Simulation summary

Within PET-OMat-S (machine-learned potential), B4N3P in No. 156 is found to have a bulk modulus of 260 GPa.
InGa2AlO6 in No. 148 was studied in GGA-PBEsol, where its bulk modulus equals 177 GPa.
Within GGA-PBEsol, Mg3ZrIr4 in No. 229 is found to have a bulk modulus of 176 GPa.
Within GGA-PBEsol, Zr8Pt2CuNi in I4/mmm is found to have a bulk modulus of 136 GPa.
Within PET-OMat-S (machine-learned potential), Al4PAs2Sb in No. 115 is found to have a bulk modulus of 65 GPa.
Within GGA-PBEsol, LiAgSc2Se3Te in No. 1 is found to have a bulk modulus of 38 GPa.
ZnSbI in No. 63 was studied in PET-OMat-S+D3(BJ) (machine-learned potential), where its bulk modulus equals 22 GPa.
Ta2VCo2Mo in No. 12 was studied in HSE06 hybrid DFT, where its bulk modulus equals 252 GPa.